Crystal	Case	Method	Remark	Result
reaction Ru(CH2CHCH2)2(cod)* → Ru(CH2CHCH2)(cod)* + CH2CHCH2* on Ru(0001)	cod: 1,5-cyclooctadiene	r²SCAN+rVV10//rev-vdW-DF2	this method puts whole depositions too far uphill	reaction energy with each species adsorbed separately -2.73 eV
HF-adsorbed β-Ga2O3(010) (rearranged, initially clean, 10.2 molecules/nm²)	1.37 nm^2 surface supercell	HSE06//r²SCAN+rVV10	a rebuilt layer, which a real surface needn't reach	change in the vacuum level from the unmodified surface, with potentials aligned deep in the slab -0.34 eV